Calculated properties

Within GGA-PBEsol, Y2PdGa2 [C2/m] is found to have a K_0 of 89 GPa. Ta2TiFe3As3 [Amm2] was studied in PET-OMat-S (machine-learned potential), where its K_0 equals 189 GPa. Within GGA-PBEsol, CsRbSnBr6 [F-43m] is found to have a K_0 of 12 GPa. HfZr2Ti3Sn3 [Amm2] was studied in MACE-MPA-0 (machine-learned potential), where its K_0 equals 114 GPa. Within PET-OMAD-S (machine-learned potential), YSc2Hf3C6 [C2/m] is found to have a K_0 of 187 GPa. ordered Cd0.8Zn0.2Se0.4Te0.6 [Imm2] was studied in MACE-MPA-0 (machine-learned potential), where its K_0 equals 39 GPa. Within MACE-MPA-0 (machine-learned potential), K2Na2ThO4 [C2/m] is found to have a K_0 of 40 GPa. V2Ti2O7 [C2/m] was studied in GGA-PBEsol, where its K_0 equals 136 GPa.